Computed values

Compound	Symmetry	Theory	Result
tetragonal HgNaRb2F6	I4/mmm, tetragonal	r²SCAN	Curie temperature 6.2 K; mean field temperature 10 K; Curie Weiss temperature 10 K; magnon bandwidth 17 meV; spin wave stiffness 22 meV Å²; exchange stiffness 0.05 pJ/m
orthorhombic Ag2CeSrF8	Pmmm, orthorhombic	r²SCAN	r2SCAN gap without the coupling 0.39 eV
orthorhombic Bi2CdBaK2	Pmc21, orthorhombic	r2SCAN+rVV10	volume 36.9 Å³/atom
MnPt12Zn3	P4/mmm	r2SCAN + spin-orbit coupling	magnetic anisotropy constant -0.43 MJ/m³; magnetic anisotropy energy -0.64 meV per magnetic atom; spin magnetisation 0.21 T
orthorhombic GaBa2SbS5	Cmc21, orthorhombic	r2SCAN+rVV10 shifted to the HSE06 gap	calculated onset above band gap 0.47 eV; onset of direct absorption at 10 per μm 3.37 eV; direct absorption at 589 nm 0.00 per μm; efficiency of an ideal solar cell 0.5 μm thick by direct absorption 10.2 %
monoclinic InBi2Na3S6	C2/m, monoclinic	HSE	calculated band gap 2.40 eV
CaScOsO6	P-31c	HSE	calculated least direct gap 0.98 eV
tetragonal Sn2ZnTm	P4/nmm, tetragonal	r²SCAN	permittivity at 633 nm (ε1) 4.8; permittivity at 633 nm (ε2) 25
CrMn4Al3	P4/mmm	r²SCAN	electrons per atom (filled shells, Cr 3d) 5.0; band centre from the Fermi level (filled shells, Cr 3d) -2.56 eV; electrons per atom (filled shells, Mn 3d) 5.8; band centre from the Fermi level (filled shells, Mn 3d) -2.51 eV; electrons per atom (filled shells, Al 3p) 2.5; band centre from the Fermi level (filled shells, Al 3p) -3.62 eV
monoclinic Bi2In4Ba3	C2/m, monoclinic	r2SCAN+rVV10	mean Bader basin volume (Ba) 29.9 Å³; mean Bader basin volume (In) 33.3 Å³; mean Bader basin volume (Bi) 46.2 Å³
triclinic Fe3Li5O2F10	P1, triclinic	r2SCAN+U	magnetisation 0.29 T
orthorhombic CoLiP3O9	P212121, orthorhombic	r2SCAN+U	magnetisation 0.23 T